First-principles data

compound, symmetry, theory, computed energy band gap [eV]
MnCuAg₂O₄, "C2/m, no. 12", r2SCAN+U, 0.22